{"formula": "ordered Mg0.75Hg0.25Te", "sg": "No. 215", "xc": "r²SCAN+rVV10", "energy separation between the two highest valence bands [eV]": 0.00}
{"formula": "FePtSb6", "sg": "No. 12", "xc": "r²SCAN+rVV10", "energy separation between the two highest valence bands [eV]": 0.44}
{"formula": "C11H14ClNOS", "sg": "P21", "xc": "r²SCAN+rVV10", "energy separation between the two highest valence bands [eV]": 0.00}
{"formula": "Rb3K2InBr6", "sg": "C2/m", "xc": "r²SCAN+rVV10", "energy separation between the two highest valence bands [eV]": 1.35}
{"formula": "BaLaCuSe3", "sg": "Pnma", "xc": "r²SCAN+rVV10", "energy separation between the two highest valence bands [eV]": 0.00}
{"formula": "Al2SbSe4", "sg": "No. 126", "xc": "r²SCAN+rVV10", "energy separation between the two highest valence bands [eV]": 0.00}
{"formula": "C7H9BrClNO4", "sg": "P-1", "xc": "r²SCAN+rVV10", "energy separation between the two highest valence bands [eV]": 0.05}
{"formula": "ordered Bi2Te0.5S2.5", "sg": "No. 12", "xc": "r²SCAN+rVV10", "energy separation between the two highest valence bands [eV]": 0.08}
{"formula": "Rb3NbTe3Se", "sg": "No. 160", "xc": "r²SCAN+rVV10", "energy separation between the two highest valence bands [eV]": 0.23}
{"formula": "RbLiSeO3·2H2O", "sg": "No. 1", "xc": "r²SCAN", "energy separation between the two highest valence bands [eV]": 0.52}
{"formula": "C5H8N4O3", "sg": "No. 4", "xc": "r²SCAN+rVV10", "energy separation between the two highest valence bands [eV]": 0.00}
{"formula": "Sr2CaS3", "sg": "P-3m1", "xc": "r²SCAN+rVV10", "energy separation between the two highest valence bands [eV]": 0.00}
{"formula": "CsLaSiO4", "sg": "No. 11", "xc": "r²SCAN", "energy separation between the two highest valence bands [eV]": 0.00}
{"formula": "NaLiAl4Si2O10(OH)2", "sg": "No. 5", "xc": "r²SCAN", "energy separation between the two highest valence bands [eV]": 0.00}
{"formula": "Rb2Au2ZrTe4", "sg": "No. 21", "xc": "r²SCAN+rVV10", "energy separation between the two highest valence bands [eV]": 0.56}
{"formula": "SrZn2F6", "sg": "C2/m", "xc": "r²SCAN", "energy separation between the two highest valence bands [eV]": 0.00}